Task: estimate the scalar-relativistic r²SCAN result for the O + Cd system (two neutral atoms in free space) (lowest-energy state found, separate α and β spatial orbitals).
Answer: 2M_S at R = 1.1 Å 0.00, 2M_S at R = 1.2 Å 0.00, 2M_S at R = 1.3 Å 0.00, 2M_S at R = 1.4 Å 0.00, 2M_S at R = 1.5 Å 0.00 and 2M_S at R = 1.6 Å 0.00

Q: What does scalar-relativistic r²SCAN give for the Tc + Pb system (two neutral atoms in free space) (lowest-energy state found, separate α and β spatial orbitals) (remark: spin-contaminated, so the true ground state's may differ)?
A: The 2M_S at R = 2 Å is 3, the 2M_S at R = 2.2 Å is 3 and the 2M_S at R = 2.4 Å is 3.

Q: What does scalar-relativistic PBE0 give for the Ne + Ga system (two neutral atoms in free space) (lowest-energy state found, separate α and β spatial orbitals) (remark: unlike r2SCAN's)?
A: The 2M_S at R = 0.25 Å is 1.

Q: What does scalar-relativistic r²SCAN give for the Al + Se system (two neutral atoms in free space) (lowest-energy state found, separate α and β spatial orbitals)?
A: The 2M_S at R = 2 Å is 1.